monoclinic AsSe₅Zr₄ (C2/m) | TM (remark: doubtful: it includes the strain energy of another functional's geometry) | enthalpy of formation: -1.36 eV/atom
hexagonal HfN₃TiZr (P-6m2) | r2SCAN | length of lattice vector a: 3.094 Å | unit cell dimension c: 16.04 Å
ZrPd2O6 (P-31m), (11-20) surface, 10.2 Å film | r2SCAN | ionization energy: 6.86 eV
IrIn2 (I4/mcm), (101) surface, 10.7 Å film | mBEEF (remark: doubtful: it includes the strain energy of another functional's geometry) | surface formation energy: 0.69 J m⁻²
orthorhombic CdHg₃S₂SeTe (Amm2) | HSE06 | enthalpy of formation: -0.33 eV/atom
monoclinic AlGa₂N₄Sc (Pm) | LDA | enthalpy of formation: -1.30 eV/atom
hexagonal FrLuS₂ (11-20) (P6₃/mmc), film 9.9 angstroms in thickness | HSE12 | calculated band gap: 3.23 eV
SrPd12 (Immm), neutral N interstitial, 26-atom cell | optB88-vdW | electronic DOS in a window of about ±0.4 eV centered on the Fermi energy: 1.279 states/eV per atom
monoclinic BaIn₈Ir₂Rh₄Sr (P2/m) | PBEsol | calculated band gap: 0.00 eV
tetragonal IrO₆Sc₂ (P4₂/mnm), strontium replacing scandium, substitution level 1/8 | r2SCAN | electronic DOS in a window of about ±0.4 eV centered on the Fermi energy: 0.600 states/eV per atom
Ti2InN (R3m), (11-20) surface, 9.1 Å film | HSE06 (remark: doubtful: it includes the strain energy of another functional's geometry) | surface formation energy: 1.82 J m⁻²
CuMoO₄-III | vdW-DF-cx (remark: not the ground state) | calculated HOMO-LUMO gap: 0.000 eV